Calculations on CH2C(C)OH/Rh(211) with r2SCAN+rVV10//rev-vdW-DF2 (remark: the same calculation in rev-vdW-DF2 missed its lab check; the slab's lower magnetic state isn't used) yield a formation energy relative to CH4(g), H2O(g) and H2(g) of 2.79 eV.
With r2SCAN+rVV10, we obtain for V_S near the a-SiO2/1L-MoS2 interface (1.5 Å into the monolayer MoS2 from interface 2, at a site bonded to 3 Mo, Fermi level at the VBM of monolayer MoS2, against orthorhombic S8) (remark: one site in one model; the defect moves or rebonds away from this site; not converged with the cell's size; not checked against measurements) a formation energy of the +1 charge state of 2.97 eV.
Calculations on W(C2H4)/W(110) with r2SCAN+rVV10//rev-vdW-DF2 (remark: the same calculation in rev-vdW-DF2 missed its lab check) yield a formation energy, ΔE_form, using solid W, CH4 gas and H2 gas as references of 1.93 eV.
With r2SCAN+rVV10//rev-vdW-DF2, we obtain for CH3C(CH2)C(CH3)CH3/RuAl(100) (Al-terminated) (remark: the same calculation in rev-vdW-DF2 missed its lab check) a formation energy with CH4(g) and H2(g) as reference states of 4.33 eV.
Calculations on F on O's site in amorphous InGaZnO4 (cooled at 3 K/ps) (at an O site originally bonded to Ga at 1.87 Å, Zn at 2.06 Å, In at 2.12 Å, Fermi level at the conduction band minimum, against ½F2 and ½O2) with HSE06 (relaxed in HSE06) (remark: a learned potential made the glass; not checked against measurements; one site in one model; includes a lasting rearrangement of the glass) yield an energy required to form the defect in charge state +1 of -1.09 eV.
Calculations on the O-site F dopant in amorphous InGaZnO (In/Ga/Zn = 2/1/1) (EF at CBM, vs. ½F2 and ½O2, original O-site coordination: 1 Ga (1.87 Å) + 2 In (2.05, 2.14 Å)) with HISS (remark: a learned potential made the glass; not checked against measurements; one site in one model; includes a lasting rearrangement of the glass) yield an energy required to form the defect in charge state -1 of 0.26 eV.
With r2SCAN+rVV10//rev-vdW-DF2, we obtain for SiHOH/Mo3Si(110) (Si-terminated) (remark: the same calculation in rev-vdW-DF2 missed its lab check; some starts fell apart, so it may be short-lived) a formation energy relative to H2O(g), SiH4(g) and H2(g) of -1.85 eV.
Calculations on SiH3 on Cl-precovered Mo(110) (5.3 Cl/nm²) (in-plane cell area 1.12 nm²) with rev-vdW-DF2 (remark: this method missed its lab check on clean surfaces; the layer rearranges into a higher form than its reference, and a lower one may exist) yield a formation energy with SiH4(g) and H2(g) as reference states of -1.59 eV and an adsorption energy difference from the bare surface (positive if weaker) of 0.52 eV.